Calculated properties

| compound | space group | case | functional | work function [eV] |
|---|---|---|---|---|
| PdInSn(113) surface | Fmmm | - | r2SCAN | 4.3 |
| Ti3P(100) surface | P4_2/n | - | r2SCAN | 3.5 |
| Zr2W3Si(110) surface | P4_332 | - | r2SCAN | 4.0 |
| TaW2B6(01-15) surface | R-3m | - | r2SCAN | 4.4 |
| ZrNi2Be3(201) surface | Cmmm | no spin | r2SCAN | 4.5 |
| MgZr3O | Pm-3m | (221) surface | r2SCAN | 3.7 |
| HoCoNi2Be2(131) surface | Cmmm | - | r2SCAN | 4.1 |
| ZrTa2C2(0001) surface | R-3m | - | r2SCAN | 5.0 |
| Co3Ni5(21-1) surface | P2/m | - | r2SCAN | 5.0 |
| Lu2Hf2Ti2Ga3N3(310) surface | Cmc2_1 | - | r2SCAN | 3.8 |
| Sr7In3O2(041) surface | Cmmm | - | r2SCAN | 2.5 |
| ZrTi2W2AlC4(10-10) surface | P6_3/mmc | - | r2SCAN | 4.0 |
| LaErIr2(103) surface | P4/mmm | - | PBEsol | 3.0 |
| Lu2Nb4Ga3C3(310) surface | Cmcm | - | r2SCAN | 4.0 |
| CoNi3(010) surface | Pmma | - | r2SCAN | 4.6 |
| Pt2InSn | P-6m2 | (11-20) surface | r2SCAN | 4.5 |